DFT results

compound  space group  system  method  surface energy [J/m^2]
mercury indium selenide (110) surface  Fd-3m  -  r2SCAN+rVV10  0.47
MnNiSn  F-43m  (210) surface  DFT (r2SCAN)  1.38
Be4HgTe5 (312) surface  I-4  -  DFT (r2SCAN)  0.35
Ta4TiN6 (11-20) surface  P6322  -  DFT (PBEsol)  2.51
K2HfSi3O9·H2O  P212121  (010) surface  DFT (r2SCAN)  0.86
Pt3NiLi2 (0001) surface  P-62m  -  DFT (r2SCAN)  1.36
NaSbP2S6 (10-1) surface  P21  -  DFT (r2SCAN)  0.10
AlNb6Ta (001) surface  Pmm2  -  DFT (r2SCAN)  2.34
Rb2BaHf4Ge3O16  Cm  (010) surface  DFT (r2SCAN)  0.88
MgB2C  Amm2  (100) surface  DFT (r2SCAN)  1.51
Sc3AlO  Pm-3m  (110) surface  r2SCAN+rVV10  1.83
PdBeSe2 (100) surface  P42/mmc  -  DFT (r2SCAN)  0.73
Cs4Te3SeS2  P1  (-111) surface  r2SCAN+rVV10  0.27
FeNaK2F6 (100) surface  Fm-3m  -  DFT (r2SCAN)  0.52
Zn(C2H3O2)2·2H2O (201) surface  C2/c  -  r2SCAN+rVV10  0.20
ZnPd3Ca2 (11-23) surface  R-3m  -  DFT (r2SCAN)  1.07